Simulation summary

When ordered Ta₀.₅Nb₀.₅Cr₂ (F4̄3m, No. 216) is calculated with r²SCAN, the calculated band gap E_g is 0.00 eV.
When ordered Sn₀.₅Ge₀.₅ (P3m1, No. 156) (biaxial ε_∥ = +1.2%, (0001) plane) is calculated with GGA-PBEsol, the calculated band gap E_g is 0.00 eV.
We ran GGA-PBE on ordered Ca₀.₅Sr₀.₅TiO₃ (P4mm, No. 99) (biaxial ε_∥ = +3%, (001) plane) and found that its calculated band gap E_g is 1.77 eV.
When CaTi4P6O24 (R-3) is calculated with PW91, the calculated band gap E_g is 2.90 eV.
We ran HSE on KO₆ScSn₂ (P4/mmm, No. 123) and found that its calculated band gap E_g is 2.71 eV.
We ran HSE06@PBE on Ge₃N₄ (I4̄3d, No. 220) and found that its calculated band gap E_g is 3.17 eV.
When BeBr2 (Ibam) (-2.4% uniaxial strain along [001]) is calculated with HSE06@PBE, the calculated band gap E_g is 6.54 eV.
We ran GGA-PBE on NbS₃Se₃Sn₂ (P3m1, No. 156) and found that its calculated band gap E_g is 0.00 eV.